Calculated properties

Formula & Space group & System & Method & Result \\
\hline
tetragonal Na₃PS₄ & - & (1 0 1)-oriented surface & r2SCAN & γ_surf 0.3 J m⁻² \\
monoclinic Ba₂GeP₂ & P2₁/c & - & r2SCAN+rVV10 & atomic volume 29 Å³/atom \\
Mg4ZnSe5 & P21 & - & DD-r2SCANH with spin-orbit coupling & calculated energy gap 4.2 eV \\
Cr3SiB4 & Pmmm & wavelength: 633, thickness: 10 & PBEsol & b* color value (+ yellow, − blue) 11; chroma in the L*a*b* color space 11; integrated solar absorptance A_sol of an optically flat surface 43 %; light transmittance τ_v of a layer of thickness 10 nm under daylight illumination 19 %; bandwidth of hyperbolic dispersion 0.00 eV; difference in %R between polarizations (λ = 633 nm) 7 points \\
Si2Se & Cmcm & (010) surface & r2SCAN & γ_surf 0.0 J m⁻² \\
K2NiF4-type Ba₂SnO₄ & - & gap: HSE06, wavelength: 589, thickness: 500 & r2SCAN with independent particles and HSE06's gap, at 589 nm & sub-direct-gap refractive index n(589 nm) 1.979; Δn at 589 nm (for hν < direct E_g) 0.043 \\
tetragonal CrZrO₄ (chromium zirconium oxide) & I4₁/amd & - & r2SCAN+U & highest magnetic moment on any atom 2.04 μB; magnetization 0.39 T; energy of the lowest non-ferromagnetic order relative to the ferromagnetic state 3 meV per magnetic atom \\
monoclinic Sr₂CaSi₂N₂ & P2₁/m & (1 1 1̄)-oriented surface & r2SCAN & γ_surf 0.8 J m⁻² \\